Calculated properties

According to PBEsol, tetragonal In$_{2}$AsP (P$\bar{4}$m2) (remark: doubtful: it includes the strain energy of another functional's geometry) has an excess enthalpy over a mechanical mixture of F$\bar{4}$3m InAs and F$\bar{4}$3m InP of 6.228 meV per atom.